* Zn2Fe6B (space group No. 225): r2SCAN meta-GGA ħω_p (intraband, unscreened) 4.30 eV, first (lowest) plasmon energy 16.96 eV, −ε_1/ε_2 at 633 nm 0.34, solar absorptance of an opaque sample 39 %, luminous transmittance T_lum for a 10 nm thin film 26 %, avg. Im ε_inter for λ from 800 to 2500 nm 39
* Cu3Y2Si (space group No. 25): r2SCAN meta-GGA ħω_p (intraband, unscreened) 4.83 eV, minimum Drude plasma frequency over polarization directions 4.06 eV, first (lowest) plasmon energy 13.46 eV, −ε_1/ε_2 at 633 nm 0.76, solar absorptance of an opaque sample 36 %, luminous transmittance T_lum for a 10 nm thin film 40 %